Calculated properties

At the DD-r²SCANH level, Al₄P₆S₁₈ [C2, #5] shows a calculated energy band gap of 3.67 eV.

At the r²SCAN+rVV10 level, In₂BeMg₃Li₂Te₈ [C2, #5] shows a density ρ of 4.45 g cm⁻³, a decomposition energy (negative if stable) of 19 meV per atom and an energy of cohesion of 3.17 eV atom⁻¹.

According to r2SCAN, HfEuS₃ [Pnma, #62] has a density ρ of 6.28 g cm⁻³, a decomposition energy (negative if stable) of -17 meV per atom and an energy of cohesion of 5.57 eV atom⁻¹.

According to r²SCAN+rVV10, CsAsSeS₅ [Pmn2₁, #31] has a density ρ of 3.18 g cm⁻³, a decomposition energy (negative if stable) of 40 meV per atom and an energy of cohesion of 3.12 eV atom⁻¹.

According to r²SCAN, against HSE06's band edges, a sodium interstitial defect (Naᵢ) in ErOF [Pnma, #62] (remark: 4f levels left out) has a donor level below the CBM of 1.23 eV and a distance of the deepest charge transition level from the closer band edge of 1.23 eV.

According to G0W0@r²SCAN, Sr2C3 [C2/m] (start: r²SCAN) has a minimum over k of E_c(k) − E_v(k) in r2SCAN-based G0W0 of 2.01 eV and an energy of the minimum direct gap above E_g in r²SCAN-based G₀W₀ of 0.08 eV.

According to the study of a defect (r²SCAN, against HSE06's band edges, with one trapped carrier's self-interaction removed), a nitrogen atom occupying an oxygen lattice site (NO) in RhPtNaO₄ [Pnma, #62] has an energy of formation of the defect with the Fermi energy at the gap centre, in the growth limit that favours it of 2.85 eV.

At the HSE06 level, SiS2 [C2/c] shows a calculated energy band gap of 2.97 eV.

According to r2SCAN, a (710)-oriented Be₂SiS₂Br₄ surface [Ibam, #72] has a surface energy per unit area of 0.03 J m-2.

At the r2SCAN level, Zr₁₁Lu₂C₁₂ [P3̄, #147] shows a modulus of elasticity in shear of 151 GPa and a Young's modulus of elasticity of 360 GPa.

According to r²SCAN+rVV10, Zn₄CuNdSr₃Na₂Si₅ [P6₃mc, #186] has a mean atomic volume of 22.1 Å³ per atom.

At the r2SCAN level, Zn₃Cu₂Th [P6/mmm, #191] shows a mean atomic volume of 16.4 Å³ per atom.

According to r²SCAN+rVV10, HfGe8Si3Se24 [P1] has a net magnetization of 0.00 μB/atom.

According to r2SCAN, Ga₂C₄H₁₂Te₂IBr [P1, #1] has a net magnetization of 0.00 μB/atom.

At the r2SCAN level, Ru₂ScHo₂Si₃ [Amm2, #38] (remark: 4f levels left out) shows a calculated energy band gap of 0.00 eV.

At the HSE06 level, Sr₂RbIO₆ [R3̄, #148] shows a calculated energy band gap of 4.56 eV.